Computed values

ordered Na0.5Li0.5AuGe (space group Imm2, orthorhombic) was studied in r2SCAN meta-GGA, where its formation energy per atom equals -0.36 eV/atom.